Simulation summary

1. monoclinic HfO2 in P21/c, Rh on Hf's site, charge -2, spin 1/2, about C1 symmetry, nucleus: O with 3 Hf at 2.10 to 2.21 Å and 1 Rh at 2.18 Å, 2.18 Å from the atom with the most spin: DD-PBE0 on HSE06 geometries Fermi contact hyperfine coupling a_iso of ¹⁷O -18.0 MHz, anisotropic ¹⁷O hyperfine coupling constant b (A∥ = a + 2b) -2.12 MHz, nuclear quadrupole coupling constant of ¹⁷O -2.31 MHz, site spin magnetisation (Voronoi-cell integration) 0.012 electrons